DFT results

crystal  space group  method  remark  result
tetragonal Mg2Rh2Si  P4/mbm  r²SCAN  -  400–700 nm absorption cross section per volume of a sphere in water in the small-particle limit 20 μm²/μm³; 700–1350 nm absorption cross section per volume of a sphere in water in the small-particle limit 5.7 μm²/μm³
tetragonal Ca2IrN2  I4/mmm  r²SCAN  -  400–700 nm absorption cross section per volume of a sphere in water in the small-particle limit 19 μm²/μm³; 700–1350 nm absorption cross section per volume of a sphere in water in the small-particle limit 8.1 μm²/μm³
orthorhombic Ca6ZnGa5  Cmmm  r²SCAN  metallic, and in good metals electrons carry most of the heat  bulk-to-shear modulus ratio 1.40; longitudinal speed of sound 4.66 km/s; shear wave velocity 2.82 km/s; average elastic wave velocity vm 3.11 km/s; TD 320 K; minimum lattice thermal conductivity 0.68 W/mK
triclinic SeF  P1  r2SCAN+rVV10  -  theoretical VBM–CBM gap 1.18 eV